DFT results

UAg2Tl2Se4 [C2/m]; HSE06; largest on-site spin moment 1.967 μ_B
NaNpCO5 [Pmn21]; MS1; largest on-site spin moment 2.045 μ_B
(100) Cs2OsCl5Br surface [I4mm], t_film = 3.6 Å; HSE12s; largest on-site spin moment 1.484 μ_B
(100) LuVO3 perovskite surface, t_film = 11.1 Å; HSE06 (remark: doubtful: the result may have an error that comes from the set-up or the analysis); largest on-site spin moment 1.620 μ_B
α-Sr2VO4 [I4/mmm]; HSE06; largest on-site spin moment 0.814 μ_B
trilayer nickelate La4Ni3O8, Cr incorporated on the Ni sublattice (CrNi) (site 1 of 2), 1 of 6 replaced; r²SCAN (remark: doubtful: differences from other cells or methods may come from unequal k-meshes, smearings or other settings); largest on-site spin moment 2.896 μ_B
BaInVF6 [P3m1]; WC; largest on-site spin moment 1.788 μ_B
GdTaO4 [P2/c]; r²SCAN; largest on-site spin moment 6.929 μ_B